With PBE0-D3(BJ) on r2SCAN+rVV10 geometries, we obtain for one Ar atom in amorphous SiO2 of ordinary density, built by bond switching (at one cell's bottleneck, in a ring of 8 Si and 8 O atoms, centred 2.03 Å from the nearest atom of the undisturbed glass, closest contact Ar to O 2.62 Å) (remark: the same calculation in r2SCAN+rVV10 missed its lab check on average over such films; the glass is a bond-switching model) a barrier to permeation (highest point of the easiest path through the glass, relative to the free gas) of 1.30 eV and a barrier to diffusion (highest point of the easiest path through the glass, relative to the lowest site) of 1.53 eV. Calculations on one Ar atom in Si27C18O45H54 supercell representing low-k OSG (SiCOH) with 2 terminal methyls per 3 Si (at the limiting aperture of a single model cell, centered 1.71 Å from the closest atom of the undeformed glass, with a nearest contact of 2.58 Å from diffusant Ar to network H) with rev-vdW-DF2 on r2SCAN+rVV10 geometries (remark: not checked against measurements; the glass is a bond-switching model) yield a barrier to permeation (highest point of the easiest path through the glass, relative to the free gas) of 0.06 eV and a barrier to diffusion (highest point of the easiest path through the glass, relative to the lowest site) of 0.24 eV.